DFT results

Crystal  Symmetry  Method  Result
NaBi3O4Br2  #38  r2SCAN shifted to the HSE06 gap  n (E ∥ a, λ = 589 nm) 2.34; refractive index n along [010] at λ = 589 nm 2.34; refractive index n_c at 589 nm 2.20
CmTeI  #59  r2SCAN+rVV10 shifted to the HSE06 gap  n (E ∥ a, λ = 589 nm) 2.85; refractive index n along [010] at λ = 589 nm 3.12; refractive index n_c at 589 nm 2.64
LiV3Co4Sb4  I-42m  r2SCAN shifted to the HSE06 gap  n(E ⊥ c) at 589 nm 6.67; refractive index n_c at 589 nm 6.64
Rb2Tl2PtO6  #12  r2SCAN shifted to the HSE06 gap  refractive index along c* at a wavelength of 589 nm 2.04; refractive index n along [010] at λ = 589 nm 2.47; n (E ∥ a, λ = 589 nm) 2.49
Na2Li3FeO4  #58  r2SCAN+U shifted to the HSE06 gap  n (E ∥ a, λ = 589 nm) 1.75; refractive index n along [010] at λ = 589 nm 1.73; refractive index n_c at 589 nm 1.75
Ba4ZrTi3O12  #166  r2SCAN shifted to the HSE06 gap  n(E ⊥ c) at 589 nm 2.16; refractive index n_c at 589 nm 2.19
VOF  #62  r2SCAN+U shifted to the HSE06 gap  n (E ∥ a, λ = 589 nm) 1.96; refractive index n along [010] at λ = 589 nm 2.06; refractive index n_c at 589 nm 2.15
PbAlPuO6  P-31c  r2SCAN shifted to the HSE06 gap  n(E ⊥ c) at 589 nm 2.71; refractive index n_c at 589 nm 2.70
BaIn2Se4  #97  r2SCAN+rVV10 shifted to the HSE06 gap  n(E ⊥ c) at 589 nm 2.55; refractive index n_c at 589 nm 2.79
BaZnS2  #62  r2SCAN+rVV10 shifted to the HSE06 gap  n (E ∥ a, λ = 589 nm) 2.35; refractive index n along [010] at λ = 589 nm 2.41; refractive index n_c at 589 nm 2.39
Bi4SnTe7  #164  r2SCAN+rVV10 shifted to the HSE06 gap  n(E ⊥ c) at 589 nm 6.35; refractive index n_c at 589 nm 6.97
CsLu2F8  #65  r2SCAN shifted to the HSE06 gap  n (E ∥ a, λ = 589 nm) 1.51; refractive index n along [010] at λ = 589 nm 1.51; refractive index n_c at 589 nm 1.72
Sr2ScAlS5  Cmc21  r2SCAN shifted to the HSE06 gap  n (E ∥ a, λ = 589 nm) 2.38; refractive index n along [010] at λ = 589 nm 2.35; refractive index n_c at 589 nm 2.33
KUI6  #12  r2SCAN+rVV10 shifted to the HSE06 gap  refractive index n at 20° from [100] (λ = 589 nm) 2.29; RI at 589 nm (36° from the c axis) 2.48; refractive index n along [010] at λ = 589 nm 2.71
C15H12S4  #18  r2SCAN+rVV10 shifted to the HSE06 gap  n (E ∥ a, λ = 589 nm) 2.33; refractive index n along [010] at λ = 589 nm 2.29; refractive index n_c at 589 nm 1.86
CaPbCu2F8  #82  r2SCAN shifted to the HSE06 gap  n(E ⊥ c) at 589 nm 1.63; refractive index n_c at 589 nm 1.57
NaGaS2  #122  r2SCAN shifted to the HSE06 gap  n(E ⊥ c) at 589 nm 2.20; refractive index n_c at 589 nm 2.14
Li4Tb3BiSe8  R-3m  r2SCAN shifted to the HSE06 gap  n(E ⊥ c) at 589 nm 2.94; refractive index n_c at 589 nm 2.78
BaGa2I8  C2/m  r2SCAN+rVV10 shifted to the HSE06 gap  refractive index n along [010] at λ = 589 nm 2.12; RI at 589 nm (39° from the c axis) 2.14; refractive index n at 21° from [100] (λ = 589 nm) 2.19
C30H38N6O2  #2  r2SCAN+rVV10 shifted to the HSE06 gap  refractive index at 589 nm nearly normal to the bc plane 0.28; index of refraction at 589 nm along a principal axis tilted 47° from b 1.51; RI at 589 nm (21° from the c axis) 1.94
C14H9BrO3S  #4  r2SCAN+rVV10 shifted to the HSE06 gap  n (E ∥ a, λ = 589 nm) 1.72; refractive index n along [010] at λ = 589 nm 2.01; refractive index along c* at a wavelength of 589 nm 2.87
Cs2Mn(CO3)2  #166  r2SCAN+U shifted to the HSE06 gap  n(E ⊥ c) at 589 nm 1.74; refractive index n_c at 589 nm 1.59
NaLi2SbBr6  #146  r2SCAN+rVV10 shifted to the HSE06 gap  n(E ⊥ c) at 589 nm 2.21; refractive index n_c at 589 nm 2.17
LaAgPoS  R-3m  r2SCAN shifted to the HSE06 gap + SOC  n(E ⊥ c) at 589 nm 3.74; refractive index n_c at 589 nm 4.00
BiScCl6  C2  r2SCAN shifted to the HSE06 gap + SOC  refractive index along c* at a wavelength of 589 nm 1.97; n (E ∥ a, λ = 589 nm) 2.08; refractive index n along [010] at λ = 589 nm 2.08
Cu2Ga2TeS3  #5  r2SCAN shifted to the HSE06 gap  RI at 589 nm (53° from the c axis) 3.07; refractive index n along [010] at λ = 589 nm 3.10; refractive index n at 27° from [100] (λ = 589 nm) 3.13
SmBiNi2O6  #146  r2SCAN+U shifted to the HSE06 gap  n(E ⊥ c) at 589 nm 2.51; refractive index n_c at 589 nm 2.33
SrCr2(P2O7)2  #2  r2SCAN+U shifted to the HSE06 gap  index of refraction at 589 nm along a principal axis tilted 50° from b 1.70; RI at 589 nm (23° from the c axis) 1.72; refractive index n at 37° from [100] (λ = 589 nm) 1.73
Cu2FeSnS4  I-42m  r2SCAN shifted to the HSE06 gap  n(E ⊥ c) at 589 nm 3.40; refractive index n_c at 589 nm 3.77
CuInHfS3  P21/m  r2SCAN shifted to the HSE06 gap  refractive index n at 25° from [100] (λ = 589 nm) 3.11; refractive index n along [010] at λ = 589 nm 3.24; RI at 589 nm (47° from the c axis) 3.31
ZnBeTe2  P3m1  r2SCAN shifted to the HSE06 gap + SOC  n(E ⊥ c) at 589 nm 2.81; refractive index n_c at 589 nm 2.90
CrWO4  #7  r2SCAN+U shifted to the HSE06 gap  refractive index n along [010] at λ = 589 nm 2.31; RI at 589 nm (19° from the c axis) 2.45; refractive index n at 19° from [100] (λ = 589 nm) 2.77